Crystal, Method, Remark, Free energy of adsorption with harmonic vibrational contributions at 200 °C and 10 Pa [eV], Free energy of adsorption with harmonic vibrational contributions at 300 °C and 10 Pa [eV], Free energy of adsorption with harmonic vibrational contributions at 400 °C and 10 Pa [eV]
"surface-bound Si2H6 on IrSi (011) in the b < a < c axis setting, Si-terminated", r2SCAN+rVV10//rev-vdW-DF2, "the same calculation in rev-vdW-DF2 missed its lab check on binding energies; some starts fell apart, so it may be short-lived", 0.58, 0.81, 1.03